Computed values

crystal  case  theory  remark  quadrupole coupling C_Q of ¹⁷O [MHz]
low-density amorphous structure of InGaZnO4 at 5.53 grams per cubic centimetre  O atom (bonded to 2 In and 1 Zn; 2.84 Å from the defect) at an O vacancy holding one H (charge +1; as H on metal; the missing O was bonded to 1 In, 1 Ga and 2 Zn; nearest metals Ga at 1.9 Å, Zn at 2.0 Å, In at 2.3 Å, Zn at 2.6 Å and Ga at 3.5 Å)  LAK on r2SCAN geometries  such values missed their lab check; a learned potential made the glass  4.79